First-principles data

Carbon substituting for silicon complexed with hafnium substituting for silicon (C(Si)–Hf(Si)) in alpha-quartz SiO2 (charge 0, C1 symmetry, local vibrational mode: the 3rd highest of 5, in a phonon gap) was studied in PBEsol at r2SCAN's lattice (remark: its lab check passed, but had no case like this; the structure may be metastable in r2SCAN), where its harmonic frequency ω equals 953 cm⁻¹.
The band of the Al-O stretch of OH bonded to two Al and Hf (mixed with the skeletal bend at Al bonded to six O; motion of the slab's own bonds; one mode per cell) at the reacting site after the step O-H* + HfI4 → O-HfI3* + HI on hydroxylated α-Al2O3(0001) slab bearing 15.3 bridging OH per square nanometer of surface (supercell cross-section 1.4 nm²) was studied in DFT (PBEsol) (remark: such values missed their lab check in r2SCAN+rVV10; the product may have lower forms; less sure, as it couples to atoms that were held), where its harmonic frequency ω equals 613 cm⁻¹.
The band of the Si-H stretch of SiH bonded to three Si (one mode per cell) at the reacting site after the step Ge2H6(g) → Ge2H5* + H* (at neighbouring atoms of two dimers in one row (bare Si and bare Si)) on clean Si(001)-2×1 (2.4 nm² cell) was studied in r2SCAN+rVV10 (remark: the product may have lower forms), where its harmonic frequency ω equals 2137 cm⁻¹, its Morse-estimated fundamental ν01 equals 2056 cm⁻¹ and its ω_harm (D in place of H) equals 1538 cm⁻¹.
The band of the symmetric C-H stretch of CH2 bonded to two C (mixed with the symmetric C-H stretch of CH3 bonded to C; one mode per cell) at the reacting site after the step N-H* + Si(nPr)Cl3 → N-Si(nPr)Cl2* + HCl on (0001)-oriented β-Si3N4 with 6.0 NH2 and 6.0 NH surface species per nm² (supercell cross-section 1.5 nm²) was studied in rev-vdW-DF2 (remark: such values missed their lab check in r2SCAN+rVV10; the product may have lower forms), where its harmonic frequency ω equals 2925 cm⁻¹.
Within HSE06 at r2SCAN's lattice, Ta on Hf's site next to interstitial H in monoclinic HfO2 (P21/c) (charge 0, C1 symmetry, local vibrational mode: the 3rd highest of 3) is found to have a harmonic frequency ω of 1020 cm⁻¹.